Computed values

Q: What does vdW-DF-cx give for a neutral Co vacancy (V_Co) in CoLaMg2Ba in #123 (simulation box of 30 atoms)?
A: The electronic density of states near the Fermi level (within about 0.4 eV) is 0.752 states/eV per atom.

Task: estimate the HSE06 result for Cl at the S position (Cl_S) (site 4 of 4) in GaIn3S4Te2 in #8 (1 of 12 replaced).
Answer: electronic density of states near the Fermi level (within about 0.4 eV) 0.083 states/eV per atom

Q: What does PBEsol give for PbMo3 in #223?
A: The electronic density of states near the Fermi level (within about 0.4 eV) is 0.631 states/eV per atom.

Task: estimate the PBEsol result for a neutral S-on-Se antisite (S_Se) in a sheet of WNbS3Se (simulation box of 36 atoms).
Answer: electronic density of states near the Fermi level (within about 0.4 eV) 0.454 states/eV per atom